Computed values

## gaseous IrBr2
ωB97M(2)//PBE0-D3(BJ) results
remark: spin-orbit coupling is treated only roughly
ΔE(BS doublet − quartet): 49.9 kJ mol⁻¹

## gaseous TaBr2
ωB97M(2)//PBE0-D3(BJ) results
remark: a ground state's spin is unsure
ΔE(BS doublet − quartet): 20.8 kJ mol⁻¹